When Cl₂ adsorbed on H-terminated Si(110), with one H on each top Si atom (coverage 0.80 per nm², intact) is calculated with r2SCAN+rVV10 (remark: not checked against measurements; at best metastable, as a reacted form is lower in r2SCAN+rVV10), the adsorption energy (negative if bound) is -0.22 eV. When N₂ adsorbed on the clean Cu(111) surface (coverage 1.14 per nm², intact) is calculated with RPBE (remark: the same calculation in r2SCAN+rVV10 missed its lab check), the adsorption energy (negative if bound) is -0.01 eV. We ran RPA@PBEsol//r2SCAN+rVV10 on AlMe2Cl adsorbed on bare α-quartz SiO2(0001), closed by siloxane bridges (coverage 0.70 per nm², intact) (remark: not checked against measurements; counts from the monomer, though the vapour can be largely dimers) and found that its adsorption energy (negative if bound) is -0.40 eV. When hydroxylated monoclinic HfO₂(-111) (2.3 terminal OH and 2.3 bridging OH per nm²) with adsorbed CH₂F₂ (coverage 0.76 per nm², intact) is calculated with RPBE-D3//r2SCAN+rVV10 (remark: not checked against measurements), the adsorption energy (negative if bound) is -0.49 eV.